DFT results

## reaction Ru(cymene)(chd)(g) + 7 HCOOH(g) → Ru(s) + 14 CO(g) + 9 CH4(g), chd: 1,3-cyclohexadiene, cymene: p-cymene
ωB97M-V with measured sublimation enthalpies results
remark: this method missed its lab check
ΔH_298K for the reaction: 2.99 eV